First-principles data

* methylated amorphous SiO2 (a model of SiOCH), with 2.8 Si-CH3 and 1.4 OH per nm², reaction O-H* + AlMe3 → O-AlMe2* + CH4 (AlMe3 = trimethylaluminium), 1.45 nm² cell, gas at 10 Pa: transition-state theory on ωB97M-V//r²SCAN+rVV10 (remark: not checked against measurements; one patch of a glass that a learned potential made; the slab may have a lower form) Arrhenius desorption energy E_des of the gaseous product, T = 250 °C 0.07 eV, log10(k_des/s⁻¹) of the gaseous product at 250 °C 12.7
* a-Si3N4 surface bearing 4.3 NH2 groups and 4.3 NH groups per nm², reaction [C3H4F3S]* + MoO2Cl2 → Cl* + [C3H4F3S]MoO2Cl at a full inhibitor layer of CF3C2H4SH (bound by CF3C2H4SH + NH2* → C3H4SF3* + NH3; 3.4 per nm²), 1.16 nm² slab cell, gas phase at 10 Pa: transition-state theory on HSE06-D3(BJ)//r²SCAN+rVV10 (remark: not checked against measurements; its edge-sharing tetrahedra may be unusually reactive; one patch of a glass that a learned potential made; the slab has a lower form; with estimated vibrations) Arrhenius desorption energy E_des of the gaseous product, T = 400 °C 0.88 eV, log10(k_des/s⁻¹) of the gaseous product at 400 °C 12.5
* amorphous HfO2 with 6.7×10¹⁴ OH/cm², reaction O-H* + RuCp2 → O-Ru(C5H5)* + CpH (RuCp2 = bis(cyclopentadienyl)ruthenium), 1.19 nm² slab cell, gas phase at 10 Pa: transition-state theory on optB88-vdW//r²SCAN+rVV10 (remark: not checked against measurements; one patch of a glass that a learned potential made) Arrhenius desorption energy E_des of the gaseous product, T = 250 °C 1.18 eV, log10(k_des/s⁻¹) of the gaseous product at 250 °C 6.7